DFT results

Crystal; Symmetry; System; Theory; Result
(10-10)-oriented hexagonal Au3Rh2Y3 surface; #189; 6.2 Å thick layer; MACE-MPA-0 (machine-learned potential); surface energy 1.31 J/m^2
monoclinic Sn2GeSe4; #12; -; DFT (LDA); "transverse sound velocity v_t of the polycrystalline aggregate 1.764 km/s; Debye temperature from elastic wave velocities 202.2 K"
(0 0 1)-oriented orthorhombic ZrGe3 surface; #63; 7.6 Å thick layer; DFT (PBEsol); work function 4.33 eV
hexagonal IrCsS2; #194; Cl(S), 1/16 substitution; DFT (r2SCAN); "cell parameter a 3.773 Å; c 14.61 Å; ⟨d⟩ from the doped site to its 3 NNs 2.616 Å; relative change in volume per atom 0.713 %"